DFT results

When an ordered monolayer of the carboxylic acid C19H38O2 (R-COOH → RCOO* + ½ H2, R = octadecyl) on bare CoSi2(111), ending in a Si-Co-Si trilayer (5.47 molecules per nm², 2 per cell) is calculated with optB88-vdW on rev-vdW-DF2 geometries (remark: not checked against measurements; noisy by about 0.05 eV), the bare-substrate work function is 5.31 eV. When one V adatom on free-standing monolayer 1T-PtSe2 with one Pt vacancy is calculated with RPBE on r2SCAN+rVV10 geometries (remark: the same calculation in r2SCAN+rVV10 missed its lab check; the top is a crossing of two electronic states), the energy at the penetration transition state, referenced to the free atom is -2.48 eV and the energy difference between the penetration transition state and an adatom on the pristine sheet, positive if the transition state is higher is 0.00 eV.